- reduced-density amorphous InGaZnO4 (ρ = 5.53 g cm⁻³), O atom (bonded to 1 Ga and 2 Zn; 2.69 Å from the defect) at interstitial H (charge -1; as H on metal; nearest metals Zn at 1.6 Å, Zn at 1.7 Å, Zn at 2.5 Å, Zn at 2.9 Å and Zn at 3.1 Å): r2SCAN (remark: not checked against measurements; a learned potential made the glass; usually not the lowest form at this charge; includes a lasting rearrangement of the glass; without the cell's charged background, about 0.2 eV higher per unit of positive charge; with the core hole its sign may differ) initial-state O 1s binding-energy shift (relative to its element's mean in the defect-free film) -0.14 eV, initial-state O 1s binding-energy shift (relative to the same atom without the defect) 0.04 eV